First-principles data

- magnesium cobalt germanide (MgCo6Ge6) (space group #191): DFT (PBE) density of electronic states g(E) within roughly 0.4 eV on either side of the Fermi level 0.562 states/eV per atom
- Hf3Mo3C2N4 (space group P3m1), +0.75% biaxial strain in the (11-20) plane: DFT-LDA density of electronic states g(E) within roughly 0.4 eV on either side of the Fermi level 0.407 states/eV per atom, energy difference ΔE with respect to the unstrained lattice 2.465 meV/atom, mean in-plane stress σ_∥ (positive = tensile) 5.006 GPa
- NbWAl10 (space group P312), +1.5% biaxial strain in the (0001) plane, other dimensions held: DFT (PBEsol) (remark: doubtful) density of electronic states g(E) within roughly 0.4 eV on either side of the Fermi level 0.315 states/eV per atom
- Ta3WC4 (space group C2/c): r2SCAN meta-GGA density of electronic states g(E) within roughly 0.4 eV on either side of the Fermi level 0.298 states/eV per atom, energy difference ΔE with respect to the C2/m arrangement having 46% dissimilar-atom pairs 5.858 meV/atom
- In2Al4As4BiP (space group #156), at 6 gigapascals: PBEsol+D3(BJ) density of electronic states g(E) within roughly 0.4 eV on either side of the Fermi level 0.138 states/eV per atom
- FeI2 (space group P-3m1), -4.5% biaxial strain in the (0001) plane: DFT (PBEsol) density of electronic states g(E) within roughly 0.4 eV on either side of the Fermi level 1.013 states/eV per atom, largest atomic spin magnetic moment 3.234 μB; vs observed: unstrained FeI2 (CdI2 type, P-3m1): ordered moment 3.7 μB (for Fe)
- ordered Ni2Ge0.75Si0.25 (space group #44): DFT (PBE) density of electronic states g(E) within roughly 0.4 eV on either side of the Fermi level 0.531 states/eV per atom
- niobium chromium molybdenum nitride (NbCrMo4N6) (space group #156): DFT-LDA density of electronic states g(E) within roughly 0.4 eV on either side of the Fermi level 0.544 states/eV per atom, largest atomic spin magnetic moment 0.001 μB
- Ta5MoC3N3 (space group #156), under uniaxial strain of +2% in the [11-20] direction: revPBE density of electronic states g(E) within roughly 0.4 eV on either side of the Fermi level 0.362 states/eV per atom
- ordered ZrSe0.5Te1.5 (space group #156), uniaxial strain ∥ [1-100]: +2.4%, transverse dimensions constant: DFT-LDA density of electronic states g(E) within roughly 0.4 eV on either side of the Fermi level 0.429 states/eV per atom
- ZnMn2Se4 (space group Fd-3m), +1.5% uniaxial strain along [001]: PW91 density of electronic states g(E) within roughly 0.4 eV on either side of the Fermi level 0.410 states/eV per atom, spin polarization ratio near the Fermi energy 62.07 %, largest atomic spin magnetic moment 3.764 μB
- ordered NiGe0.125Si0.875 (space group #8), biaxial ε_∥ = -1.5%, (001) plane: DFT (PBEsol) density of electronic states g(E) within roughly 0.4 eV on either side of the Fermi level 0.271 states/eV per atom, energy difference ΔE with respect to the unstrained lattice 5.179 meV/atom, mean in-plane stress σ_∥ (positive = tensile) -4.622 GPa
- cobalt copper telluride (CoCuTe4) (space group #14): r2SCAN meta-GGA density of electronic states g(E) within roughly 0.4 eV on either side of the Fermi level 0.354 states/eV per atom
- aluminum zirconium carbide (Al4ZrC4) (space group #164), shear strain of +1.5% between the [11-20] and [0001] directions: DFT (PBE) density of electronic states g(E) within roughly 0.4 eV on either side of the Fermi level 0.120 states/eV per atom, energy difference ΔE with respect to the unstrained lattice 0.946 meV/atom, shearing stress (τ) 1.708 GPa
- Ba4Bi3 intermetallic (space group #220): r2SCAN meta-GGA (remark: doubtful) density of electronic states g(E) within roughly 0.4 eV on either side of the Fermi level 0.629 states/eV per atom
- Pt4SSe4Te3 (space group #8), biaxial ε_∥ = +1.2%, (001) plane: r2SCAN+D3(BJ) density of electronic states g(E) within roughly 0.4 eV on either side of the Fermi level 0.250 states/eV per atom, energy difference ΔE with respect to the unstrained lattice 2.118 meV/atom, mean in-plane stress σ_∥ (positive = tensile) 1.328 GPa
- Fe8Co7Ni intermetallic (space group #123), (001) in-plane biaxial strain of -3%, no out-of-plane cell relaxation: r2SCAN+rVV10 density of electronic states g(E) within roughly 0.4 eV on either side of the Fermi level 0.511 states/eV per atom, spin polarization ratio near the Fermi energy -55.78 %, largest atomic spin magnetic moment 2.978 μB
- Ti12Pb2TlSn intermetallic (space group #187): DFT (PBE) density of electronic states g(E) within roughly 0.4 eV on either side of the Fermi level 1.228 states/eV per atom
- niobium zirconium nitride (Nb2ZrN3) (space group #10), lattice fixed to that of Hf2ZrN3: LAK density of electronic states g(E) within roughly 0.4 eV on either side of the Fermi level 0.441 states/eV per atom
- HfFe6Ga6 intermetallic (space group #71), biaxial ε_∥ = -1.5%, (001) plane: LAK density of electronic states g(E) within roughly 0.4 eV on either side of the Fermi level 0.378 states/eV per atom, spin polarization ratio near the Fermi energy 5.34 %, largest atomic spin magnetic moment 2.493 μB
- chromium molybdenum nitride (CrMoN2) (space group #9): WC (remark: doubtful) density of electronic states g(E) within roughly 0.4 eV on either side of the Fermi level 0.527 states/eV per atom
- Pt9Al2Ge (space group P-3m1): DFT (PBEsol) density of electronic states g(E) within roughly 0.4 eV on either side of the Fermi level 0.461 states/eV per atom
- ZrTaC2 (space group Pmm2), -2.25% biaxial strain in the (001) plane: DFT (PBE) density of electronic states g(E) within roughly 0.4 eV on either side of the Fermi level 0.271 states/eV per atom
- Ti2TaRu3 intermetallic (space group #65): optB88-vdW (remark: doubtful) density of electronic states g(E) within roughly 0.4 eV on either side of the Fermi level 0.598 states/eV per atom